Computed values

Task: estimate the DFT-r2SCAN result for RhTi₂ (#139) (remark: not checked against measurements).
Answer: product ρλ of resistivity and mean free path (constant mean free path, along a) 12.9 ×10⁻¹⁶ Ω m², product ρλ of resistivity and mean free path (constant mean free path, along c) 22.0 ×10⁻¹⁶ Ω m² and product ρλ of resistivity and mean free path (constant mean free path, averaged over directions) 15.0 ×10⁻¹⁶ Ω m²

Task: estimate the r2SCAN+rVV10 result for Y-substituted wurtzite Al₀.₇₅Sc₀.₂₅N (16.7% cation-site substitution) ((0001) film, biaxial strain ε = +1%, one Al₂₈Sc₁₂Y₈N₄₈ quasirandom cell, no domain walls) (remark: not checked against measurements).
Answer: elastic constant C11 258 GPa, elastic constant C12 140 GPa, elastic constant C13 126 GPa, elastic constant C33 181 GPa and elastic constant C44 98 GPa

Q: What does DFT-r2SCAN give for an In atom (bonded to 5 O; 3.12 Å from the defect) at interstitial H (charge +1; as a hydroxyl; nearest metals In at 2.5 Å, In at 2.8 Å, In at 2.9 Å, In at 3.1 Å and In at 3.1 Å) in amorphous oxide with a metal composition of In:Ga:Zn = 3:1:1 (remark: not checked against measurements; a learned potential made the glass; without the cell's charged background, about 0.2 eV higher per unit of positive charge; with the core hole its sign may differ)?
A: The initial-state In 1s binding-energy shift (relative to its element's mean in the defect-free film) is 0.03 eV and the initial-state In 1s binding-energy shift (relative to the same atom without the defect) is -0.15 eV.

Q: What does r2SCAN-D4//ωB97X-D3(BJ) give for the gas-phase dissociative electron attachment e⁻ + Sn(O)H → SnH + O⁻ (remark: not checked against measurements)?
A: The thermochemical threshold energy at 0 K is 2.35 eV.

Task: estimate the PBEsol ΔSCF on r2SCAN+rVV10 geometries result for a surface Hf atom (bonded to 6 O and H; 3.3 Å below the adsorbate-free surface's top heavy atom) beside intact adsorbed SiHMe3 on amorphous HfO₂ with a surface OH density of 6.7 nm⁻² (adsorbate coverage of 0.84 per nm²) (remark: its lab check passed, but had no case like this; one small patch, and a learned potential made the glass; its calibration, in a metal, may not carry over; less sure for a transition metal in a compound).
Answer: core-level Hf 4f7/2 binding energy (from the vacuum level of the adsorbate-free surface, calibrated to one measured line) 20.37 eV

Task: estimate the rev-vdW-DF2 result for Ni(PF₃) on the Ni/Si-terminated NiSi(010) surface (b < a < c setting).
Answer: net Bader charge on the adsorbate -0.32 e, work function change on adsorption (one adsorbate per 1.16 nm²) 0.11 eV and highest harmonic wavenumber of the adsorbate 833 cm-1

Task: estimate the HSE06 on r2SCAN+rVV10 geometries result for Er-substituted AlN in the rocksalt structure (Er cation-site fraction 50%) (0 GPa, Al₂₄Er₂₄N₄₈ quasirandom supercell, single configuration) (remark: not checked against measurements; 4f levels left out).
Answer: highest filled level relative to the wurtzite phase's (aligned at the anions) 0.65 eV and lowest empty level relative to the wurtzite phase's (aligned at the anions) -0.59 eV

Task: estimate the HSE06-D3(BJ)//r2SCAN+rVV10 result for the reaction N-H* + SiMe3(OMe) → N-SiMe3* + MeOH (first ligand exchange) on β-Si₃N₄(0001) surface with 6.0 NH₂/nm² and 6.0 NH/nm² (1.50 nm² slab cell) (remark: not checked against measurements).
Answer: adsorption energy before reaction (negative if bound) -0.54 eV, reaction energy (from the separated reactants to the separated products) -0.01 eV, reaction energy (from the separated reactants to the adsorbed products, before desorption) -0.21 eV and desorption energy of the gaseous product 0.20 eV

Task: estimate the scalar-relativistic CCSD(T) result for an isolated pair of neutral Co and Y atoms (lowest electronic state found, classical scattering by the repulsive part of the potential, by centre-of-mass energy) (remark: not checked against measurements; less sure, as one determinant describes the pair poorly).
Answer: momentum-transfer cross section (at 100 eV) 3.57 Å², momentum-transfer cross section (at 300 eV) 2.33 Å², momentum-transfer cross section (at 1000 eV) 1.35 Å² and momentum-transfer cross section (at 3000 eV) 0.701 Å²

Task: estimate the DFT-r2SCAN result for an O atom (bonded to 2 In and 1 Ga; to 3 In and 1 Ga without the defect; 3.08 Å from the defect) at an O vacancy (charge +2; the missing O was bonded to 3 In and 1 Zn; nearest metals In at 2.1 Å, Zn at 2.2 Å, In at 2.4 Å, In at 2.9 Å and Ga at 3.0 Å) in amorphous InGaZnO4 (remark: not checked against measurements; a learned potential made the glass; without the cell's charged background, about 0.2 eV higher per unit of positive charge; with the core hole its sign may differ).
Answer: initial-state O 1s binding-energy shift (relative to its element's mean in the defect-free film) -0.03 eV and initial-state O 1s binding-energy shift (relative to the same atom without the defect) -0.14 eV

Q: What does RPBE//rev-vdW-DF2 give for the bond scission of adsorbed CHCHCHCHCH that gives CHCHCHCHC* and H* on iridium (111) (remark: not checked against measurements)?
A: The reaction energy (each species adsorbed separately) is -0.26 eV.

Task: estimate the rev-vdW-DF2 result for CH₃NH* on Co/Si-terminated CoSi₂(110).
Answer: net Bader charge on the adsorbate -0.77 e, work function change on adsorption (one adsorbate per 1.21 nm²) -0.55 eV and highest harmonic wavenumber of the adsorbate 3271 cm-1

Q: What does DFT-r2SCAN give for the complex formed by As at the Si position and a vacant O site in α-quartz O₂Si (#154) (charge -1, atom: As with 3 O at 1.82 to 2.06 Å and 1 Si at 2.60 Å, part of the defect)?
A: The Bader charge of As (ground state) is 1.47 e.

Task: estimate the HSE06 on r2SCAN+rVV10 geometries result for a bilayer of GaSe-type Ga2SSe (Se-Ga-Ga-S from the bottom) on H-MoTe2 in AbA BccB stacking (anion positions in capital letters, lowest plane first, strained to remove the lattice mismatch) (remark: not checked against measurements).
Answer: valence band maximum relative to the vacuum above (at K) -5.486 eV, share of the valence band maximum on layer 1 from the bottom 100 %, share of the valence band maximum on layer 2 from the bottom 0.00 %, conduction band minimum relative to the vacuum above (at K) -4.139 eV, share of the conduction band minimum on layer 1 from the bottom 100 % and share of the conduction band minimum on layer 2 from the bottom 0.00 %

Task: estimate the CCSD(T)//ωB97X-D3(BJ) result for gaseous IrOI2 (name: diiodooxoiridium) (remark: not checked against measurements).
Answer: vertical ionization energy 8.84 eV and adiabatic electron affinity 2.83 eV

Task: estimate the B2GP-PLYP-D3(BJ)//ωB97X-D3(BJ) result for gaseous ReI5 (name: rhenium pentaiodide) (remark: the singlet is spin-contaminated, so the true gap is probably about twice this).
Answer: electronic energy of the singlet relative to the triplet 0.20 eV

Task: estimate the ωB97M-V//ωB97X-D3(BJ) result for the gas-phase dissociative electron attachment e⁻ + Hf(OtBu)4 → Hf(OtBu)3⁻ + OtBu (remark: not checked against measurements).
Answer: thermochemical threshold energy at 0 K 4.91 eV

Task: estimate the ωB97M-V/C-PCM//B3LYP-D4 result for the aqueous cleavage of the B-O bond of [B(OH)2(OOH)-OH]⁻ by H2O2 (keeping its O-O bond) (3 additional explicit water molecules, 1 M etchant, dissociative pathway) (remark: this method missed its lab check).
Answer: Gibbs energy barrier at 25 °C (largest rise from the reactants or any minimum reached first) 54.9 kJ/mol and log10 of the Eyring rate per bond in s⁻¹ (25 °C, 1 mol/L of etchant) 3.2

Q: What does transition-state theory on rev-vdW-DF2//r2SCAN+rVV10 give for the reaction O-H* + AlMe3 → O-AlMe2* + CH4 (AlMe3 = trimethylaluminium) at a full inhibitor layer of bis(dimethylamino)dimethylsilane (bound by SiMe2(NMe2)2 + H* → SiC4H12N* + C2H7N; 1.8 per nm²) on amorphous Al2O3 with 7.2 OH per nm² (1.11 nm² cell, gas at 10 Pa) (remark: not checked against measurements; one patch of a glass that a learned potential made; the slab has a lower form; with estimated vibrations)?
A: The Arrhenius activation energy of the reaction from the adsorbed state (250 °C) is 1.02 eV, the log10 of the rate constant of the reaction from the adsorbed state in s⁻¹ (250 °C) is 3.2, the log10 of the reverse rate constant in s⁻¹ (250 °C) is -7.1, the Arrhenius activation energy of desorption of the gaseous product (250 °C) is 0.04 eV, the log10 of the rate constant of desorption of the gaseous product in s⁻¹ (250 °C) is 12.7 and the log10 of the reaction probability per collision (250 °C) is -2.7.

Task: estimate the DD-PBE0 on HSE06 geometries result for the complex formed by N at the C position and interstitial O in 4H-CSi (4H polytype, charge 0, spin 1/2, on the quasi-cubic site of C, about Cs symmetry, nucleus: C with 4 Si at 1.88 to 1.90 Å, 3.57 Å from the atom with the most spin) (remark: this charge is never the stable one).
Answer: isotropic ¹³C hyperfine coupling a 21.9 MHz, axial ¹³C hyperfine coupling b (A∥ = a + 2b) 0.14 MHz and net spin on the atom (in its Voronoi cell) 0.004 electrons

Task: estimate the DFT-r2SCAN result for an In atom (neighbours O at 2.07, 2.15, 2.21, 2.23, 2.23 and 2.25 Å; nearest metal Zn at 3.02 Å; 4.19 Å from the defect) at interstitial H (charge 0; as H on metal; nearest metals Zn at 1.7 Å, Zn at 2.8 Å, Ga at 2.9 Å, In at 3.2 Å and In at 3.3 Å) in amorphous oxide with a metal composition of In:Ga:Zn = 2:1:2 (remark: a learned potential made the glass; the structure isn't a minimum in HSE06; this method's Ga and In couplings were 30 to 70% too small in two measured radicals; the isotropic part lacks core polarization; this form is never the stable one in HSE06).
Answer: isotropic ¹¹⁵In hyperfine coupling -30.4 MHz, principal ¹¹⁵In hyperfine value (smallest in size) -28.3 MHz, principal ¹¹⁵In hyperfine value (middle in size) -31.1 MHz and principal ¹¹⁵In hyperfine value (largest in size) -31.7 MHz

Q: What does DFT-HSE06 give for PRuSc (#189) (r²SCAN geometry)?
A: The ballistic conductance per area (across the (0001) plane) is 0.768 ×10¹⁵ S/m², the ballistic conductance per area (across the (10-10) plane) is 0.112 ×10¹⁵ S/m², the ballistic conductance per area (across the (11-20) plane) is 0.111 ×10¹⁵ S/m² and the ballistic conductance per area (across the (10-11) plane) is 0.650 ×10¹⁵ S/m².

Q: What does ωB97M-V/SMD//B3LYP-D4 with no outer waters give for FeCl₃(H₂O)₂⁻ (aq) (trigonal bipyramidal, quintet)?
A: The HOMO energy is -8.359 eV, the LUMO energy (may be a diffuse state) is 0.637 eV, the continuum solvation energy is -242.3 kJ/mol and the dipole moment (about the center of mass) is 3.77 D.

Q: What does LAK on r2SCAN geometries give for an O atom (bonded to 1 In and 2 Ga; to 1 In and 3 Ga without the defect; 3.30 Å from the defect) at interstitial H (charge -1; as a hydroxyl; nearest metals Zn at 2.5 Å, Ga at 2.5 Å, Ga at 2.6 Å, Ga at 2.8 Å and Ga at 3.2 Å) in amorphous oxide with a metal composition of In:Ga:Zn = 2:3:1 (remark: such values missed their lab check; a learned potential made the glass; metals trap two of the electrons, and in HSE06 such forms are almost never as stable as charge +1)?
A: The quadrupole coupling C_Q of ¹⁷O is 4.79 MHz.